{"formula": "Co", "sg": "No. 194", "case": "under a constant hydrostatic pressure of 4 GPa, in tension along [0001], other stresses relaxed, stress and strain counted from the hydrostatic state", "xc": "DFT (PBEsol)", "remark": "past the first instability in PBEsol", "true tensile stress (at 12.5% tensile strain) [GPa]": 36.1, "true tensile stress (at 15% tensile strain) [GPa]": 39.6, "true tensile stress (at 17.5% tensile strain) [GPa]": 41.9, "true tensile stress (at 20% tensile strain) [GPa]": 43.5, "true tensile stress (at 22.5% tensile strain) [GPa]": 44.2, "true tensile stress (at 25% tensile strain) [GPa]": 44.5}
{"formula": "amorphous SiO₂ with free OH at a surface density of 1.4 groups/nm²", "case": "one impact of a neutral 50 eV Ar atom, incident at 55° from the normal, on a line that passes 1.36 Å from O 3.6 Å below the top and 1.60 Å from O 4.2 Å below the top, slab at 0 K, depths below the host's highest atom, negative above it", "xc": "r2SCAN molecular dynamics", "remark": "one trajectory, not a mean; a learned potential made the glass", "depth of the projectile (at 0.8 fs) [Å]": -2.67, "depth of the projectile (at 5 fs) [Å]": -2.29, "depth of the projectile (at 9.2 fs) [Å]": -1.92, "depth of the projectile (at 13.4 fs) [Å]": -1.55, "depth of the projectile (at 17.6 fs) [Å]": -1.19, "depth of the projectile (at 21.8 fs) [Å]": -0.83}